Calculated properties

Crystal, System, Method, Remark, Bond dissociation energy at 0 K [eV]
the gas-phase dissociation Se(OH)2 → Se(OH) + OH, -, ωB97M-V//ωB97X-D3(BJ), not checked against measurements, 2.84
gas-phase dissociation MoCp → Mo + Cp, -, B2GP-PLYP-D3(BJ)//ωB97X-D3(BJ), not checked against measurements, 2.48
the gas-phase dissociation nOctSH → CH3CH2CH2CH2CH2CH2CH2CH2S + H, parent molecule: 1-octanethiol, PBE0-D3(BJ)//ωB97X-D3(BJ), not checked against measurements, 3.54
bond scission in a free SnF(NH2) molecule to form SnF and NH2, -, r2SCAN-D4//ωB97X-D3(BJ), not checked against measurements, 3.24
gas-phase dissociation MoCpCl → MoCp + Cl, -, ωB97M-V//ωB97X-D3(BJ), not checked against measurements, 5.31
the gas-phase dissociation AlH3(NMe3) → AlH3 + NMe3, -, B2GP-PLYP-D3(BJ)//ωB97X-D3(BJ), not checked against measurements, 1.38
gas-phase dissociation RhCp(PF3) → Rh(PF3) + Cp, -, B2GP-PLYP-D3(BJ)//ωB97X-D3(BJ), not checked against measurements; a ground state's spin is unsure, 3.14
the gas-phase dissociation Mo(PhEt)(CO) → Mo(CO) + PhEt, PhEt: ethylbenzene, ωB97M-V//ωB97X-D3(BJ), not checked against measurements, 2.80
gas-phase dissociation Y(tBu)Cl2 → Y(tBu)Cl + Cl, -, ωB97M-V//ωB97X-D3(BJ), not checked against measurements, 5.45
gas-phase dissociation AlF3(NHMe2) → AlF2(NHMe2) + F, -, B2GP-PLYP-D3(BJ)//ωB97X-D3(BJ), not checked against measurements, 7.16
bond scission in a free BH2(CF3) molecule to form BH2 and CF3, -, B2GP-PLYP-D3(BJ)//ωB97X-D3(BJ), not checked against measurements, 4.31
reaction CdF(g) → Cd(g) + F(g), -, PBE0-D3(BJ)//ωB97X-D3(BJ), not checked against measurements, 2.51